crystal, system, method, spin moment inside the atomic spheres of the molybdenum at 13.73 fs [μ_B], spin moment inside the atomic spheres of the molybdenum at 26.35 fs [μ_B], spin moment inside the atomic spheres of the molybdenum at 43.23 fs [μ_B], spin moment inside the atomic spheres of the molybdenum at 61.49 fs [μ_B], spin moment inside the atomic spheres of the molybdenum at 77.41 fs [μ_B], spin moment inside the atomic spheres of the molybdenum at 97.03 fs [μ_B]
"initially bare Mo(100), then modified (added F: 10.1 per nm²)", "recoil ejection of Mo from the surface, kick along the outward normal to the Mo atom, which has 9 Mo-Mo and 2 Mo-F bonds to the surface and lies 1.43 Å below the highest atom, 0.79 nm² cell at 0 K, one trajectory after a recoil of 9.609 eV", r²SCAN molecular dynamics, 1.37, 2.57, 3.68, 4.01, 4.14, 4.25